Computed values

[r2SCAN with semicore states] a-Ga2O3, 108 O atoms, defect-free, melt-quenched sample 8 (remark: such values missed their lab check; a learned potential made the glass): overall mean magnitude of the ¹⁷O NMR quadrupolar coupling C_Q = 5.17 MHz, ⟨abs(C_Q)⟩ of ¹⁷O over the 102 sites with 3 metal–O bonds each = 5.27 MHz, ⟨abs(C_Q)⟩ of ¹⁷O over the 5 sites with 4 metal–O bonds each = 2.99 MHz
[LAK on r2SCAN geometries] non-crystalline In-Ga oxide of metal composition In:Ga = 1:5, 108 O atoms, defect-free, melt-quenched sample 5 (remark: such values missed their lab check; a learned potential made the glass): overall mean magnitude of the ¹⁷O NMR quadrupolar coupling C_Q = 4.57 MHz, ⟨abs(C_Q)⟩ of ¹⁷O over the 3 sites with 2 metal–O bonds each = 4.85 MHz, ⟨abs(C_Q)⟩ of ¹⁷O over the 92 sites with 3 metal–O bonds each = 4.81 MHz, ⟨abs(C_Q)⟩ of ¹⁷O over the 13 sites with 4 metal–O bonds each = 2.81 MHz
[r2SCAN with semicore states] non-crystalline Ga-Zn oxide of metal composition Ga:Zn = 1:5, 78 O atoms, defect-free, melt-quenched sample 4 (remark: such values missed their lab check; a learned potential made the glass): overall mean magnitude of the ¹⁷O NMR quadrupolar coupling C_Q = 3.04 MHz, ⟨abs(C_Q)⟩ of ¹⁷O over the 25 sites with 3 metal–O bonds each = 4.49 MHz, ⟨abs(C_Q)⟩ of ¹⁷O over the 53 sites with 4 metal–O bonds each = 2.36 MHz